Computed values

We ran r2SCAN on tetragonal Ba2AgCuTe2F2 (P-4m2, #115) and found that its cell length a is 4.499 Å, its c-axis length is 9.529 Å, its ρ is 6.365 g/cm3, its avg. NN distance rNN is 2.732 Å, its distance from copper to the closest atom in its first coordination shell is 2.795 Å and its longest center-to-vertex distance in the Cu coordination polyhedron is 2.795 Å.
We ran BEEF-vdW on tetragonal Rb2ZnCl4 (I4/mmm, #139) and found that its lowest optical-branch frequency at the BZ center (negative for an imaginary mode) is -47.09 cm^-1.